{"formula": "RbAsS2", "sg": "Cc", "xc": "PBEsol", "remark": "without LO-TO splitting", "top optical phonon [cm⁻¹]": 427}